Task: estimate the SevenNet-l3i5 (machine-learned potential) result for Si substituting for Ge (site 1 of 5) in Ti4GaGe7 (space group C2) (1 in 28).
Answer: substitution energy -0.06 eV

Task: estimate the PBEsol result for a slab model of the (001) surface of platinum pernitride (thickness ≈ 12 Å, P substituted for the outermost N).
Answer: mean distance to the nearest neighbour 1.680 Å, height between the outermost atoms 11.39 Å and distance from a replaced site to the nearest atom of the rest of the film 1.676 Å

Q: What does HSE06+D3(BJ) give for 1T-zirconium ditelluride?
A: The density of states within about 0.4 eV of the Fermi level is 0.179 states/eV per atom.

Task: estimate the PBEsol result for Nb5 Si4 (space group P6_3/mcm, no. 193).
Answer: density of states within about 0.4 eV of the Fermi level 0.535 states/eV per atom

Task: estimate the AM05 result for Al3 Co1 Cu1 Ru1 (space group I4/mmm, no. 139) (remark: doubtful: the average over energy may be far from the value at the Fermi level itself, and can even change the other way).
Answer: density of states within about 0.4 eV of the Fermi level 0.369 states/eV per atom

Task: estimate the r2SCAN+SOC result for Pb(Sb) (site 2 of 3) in Au1 La2 Pd3 Sb4 (space group C222, no. 21) (1 in every 12 substituted) (remark: doubtful: it includes the strain energy of another functional's geometry).
Answer: substitution energy 0.44 eV

Task: estimate the PBEsol result for a (10-11) slab of Ge4 Pd2 Pt1 (space group R-3m, no. 166) (film thickness 13.5 Å).
Answer: density of states within about 0.2 eV of the Fermi level 0.386 states/eV per atom

Q: What does r2SCAN+SOC give for Pt(Pd) (12-fold site) in Pd3 Si1 Sr1 (space group C2/m, no. 12) (1 in every 18 substituted) (remark: doubtful: it includes the strain energy of another functional's geometry)?
A: The substitution energy is -0.29 eV.

Task: estimate the SevenNet-l3i5 (machine-learned potential) result for Br4 Cs1 F4 Rb3 (space group Amm2, no. 38).
Answer: transverse speed of sound in a polycrystal 1.342 km/s and elastic Debye temperature 144.5 K

Q: What does HSE06 give for a neutral Tl vacancy in TlO3Cl (space group R3m) (35-atom cell) (remark: doubtful)?
A: The net spin moment of the cell is 0.000 μB and the largest spin moment on one atom is 0.000 μB.

Q: What does HSE06 give for a (110) slab of Au1 Ga2 Sc3 (space group P4/mmm, no. 123) (film thickness 7.2 Å) (remark: doubtful)?
A: The density of states within about 0.2 eV of the Fermi level is 0.467 states/eV per atom.

Task: estimate the optB88-vdW result for an atomically thin sheet of Hf1 O6 Si1 Sn2 (space group R3, no. 146) (1-layer) (remark: doubtful: it includes the strain energy of another functional's geometry).
Answer: formation energy -2.39 eV per atom

Task: estimate the PBEsol result for a (110) slab of Ga5 Mg1 (space group C2/m, no. 12) (film thickness 11.0 Å).
Answer: work function 4.24 eV

Task: estimate the PBEsol result for Ge substituting for Al (next to 12 Sc) in Sc5Al3 (space group C2/m) (1 in 12) (remark: doubtful: it relaxed to a cell whose proportions differ from the given one's by over 8%).
Answer: substitution energy -0.79 eV

Q: What does HSE06 give for a (001) slab of tin(II) sulfide (space group P4/nmm, no. 129) (film thickness 11.8 Å)?
A: The ionization potential is 4.63 eV.
In experiments on SnS (Pnma), the ionisation energy is 4.71 eV (single crystal, 300 K, XPS).

Task: estimate the MS1 result for Re(Al) in Cr3Si-type triniobium aluminide (1 in every 8 substituted) (remark: doubtful: it includes the strain energy of another functional's geometry).
Answer: substitution energy -0.37 eV

Task: estimate the PET-MAD-S 1.6 (machine-learned potential) result for Ga1 Ir3 Y2 (space group P6_3/mmc, no. 194) (remark: without LO-TO splitting).
Answer: highest zone-center phonon frequency 233 cm⁻¹

Task: estimate the r2SCAN result for a slab model of the (100) surface of Al2 Ga2 Mn3 (around 8 Å in thickness, indices relative to the ordered structure's axes, outermost Al exchanged for In) (remark: doubtful).
Answer: work function 4.52 eV

Q: What does PBEsol give for As3 Cu1 Ni4 Y2 (space group P-4m2, no. 115)?
A: The density of states within about 0.4 eV of the Fermi level is 0.568 states/eV per atom.

Q: What does MACE-MPA-0 (machine-learned potential) give for MgGaVS3Se (space group Cm)?
A: The volume is 23.6 Å³ per atom.

Task: estimate the HSE06+D3 result for ordered In0.5Ga0.5Se (space group C2/m, no. 12).
Answer: volume 27.7 Å³ per atom

Q: What does GFN1-xTB (tight binding) give for Co3 Ni2 Si9 Zn1 (space group C2/c, no. 15) (far configuration) (remark: doubtful: it includes the strain energy of another functional's geometry)?
A: The interaction energy of the pair (negative for attraction) is -0.252 eV.

Task: estimate the r2SCAN result for Mn(Li) in tavorite LiNiSO4F (1 in every 4 substituted).
Answer: lattice constant a 5.179 Å, lattice constant b 5.493 Å, lattice constant c 7.053 Å, mean distance from the doped site to its 4 nearest neighbours 2.139 Å and change in volume per atom 2.759 %

Q: What does rVV10 give for Br(Se) (site 2 of 3) in ordered InSe0.5S0.5 (space group P3m1, no. 156) (1 in every 9 substituted)?
A: The substitution energy is 0.38 eV.

Task: estimate the PBEsol result for Ag3 P1 Se4 (space group Pmn2_1, no. 31).
Answer: lattice constant a 7.837 Å, lattice constant b 7.267 Å and lattice constant c 6.539 Å

Q: What does r2SCAN give for a (001) slab of Ag2 Cu7 (space group Immm, no. 71) (film thickness 12.5 Å)?
A: The work function is 4.14 eV.

Q: What does HSE06+D3 give for a sheet of PtSe2Br2 (space group C2/m) (1 layer)?
A: The cleavage energy is 0.21 J/m².

Task: estimate the r2SCAN+rVV10 result for a neutral Ni-on-Cr antisite in Cr2Ir9Ni (space group P4/mmm) (48-atom cell, from the pure elements) (remark: doubtful).
Answer: formation energy 1.30 eV

Q: What does HSE06 give for As(O) in delafossite YCuO2 (space group R-3m, no. 166) (1 in every 14 substituted)?
A: The calculated widest gap near the Fermi level is 1.733 eV, the calculated gap between filled and empty levels is 0.757 eV, the net spin moment of the cell is 1 μB and the largest spin moment on one atom is 0.315 μB.
In the lab, undoped YCuO2 (phase not stated) shows an optical gap of 3.5 eV.

Task: estimate the PBEsol result for Bi1 Li6 O8 Ta1 (space group Fmm2, no. 42).
Answer: volume 9.8 Å³ per atom

Task: estimate the PBEsol result for a neutral Al vacancy in TaFe2Al (space group P4/mmm) (32-atom cell, from the pure elements).
Answer: formation energy 4.56 eV

Q: What does SevenNet-0+D3(BJ) (machine-learned potential) give for a (010) slab of Al2 As1 Ga1 P2 (space group Imm2, no. 44) (film thickness 7.8 Å)?
A: The surface energy is 0.99 J/m².